First-principles data

Calculations on L12 Mg3Sn with r2SCAN yield a ΔHf of -0.14 eV atom⁻¹.
With r2SCAN, we obtain for Bi (space group Im-3m) (no spin) a ΔHf of 0.23 eV atom⁻¹.
With r2SCAN, we obtain for Al4CoHfIn (space group P4/mmm) a ΔHf of -0.34 eV atom⁻¹.
With r2SCAN, we obtain for GaNbTcV (space group F-43m) a ΔHf of -0.32 eV atom⁻¹.
With PBE, we obtain for Ir2RhSi2 (space group P-3m1) (spin polarization neglected) a ΔHf of -0.69 eV atom⁻¹.
Calculations on RuIrF6 (space group R-3) with r²SCAN+rVV10 yield a ΔHf of -1.71 eV atom⁻¹.
With PBE, we obtain for MnFeGa (space group P-3m1) a ΔHf of -0.08 eV atom⁻¹.
With r2SCAN, we obtain for Fe11Li2N4Pd3 (space group C2/m) a ΔHf of -0.20 eV atom⁻¹.
Calculations on CuTe2Y (space group P6_3mc) with r2SCAN yield a ΔHf of -1.06 eV atom⁻¹.
With r2SCAN, we obtain for CrRu3Y2 (space group P6_3/mmc) a ΔHf of -0.23 eV atom⁻¹.
Calculations on LaTeI (space group P21/c) with r²SCAN+D4 yield a ΔHf of -1.82 eV atom⁻¹.
With PBE, we obtain for BaRbSe4V (space group P2_1/m) a ΔHf of -1.27 eV atom⁻¹.
With r²SCAN+rVV10, we obtain for Cu2KNbSe4 (space group Ama2) a ΔHf of -0.84 eV atom⁻¹.
Calculations on Fe3Li5O8 (space group P1) with r²SCAN+U yield a ΔHf of -1.86 eV atom⁻¹.
With r²SCAN+U+rVV10, we obtain for Cl6TlW (space group P4_2/mmc) a ΔHf of -1.03 eV atom⁻¹.
Calculations on τ-boride B6Ni20Ti3 with r2SCAN yield a ΔHf of -0.43 eV atom⁻¹.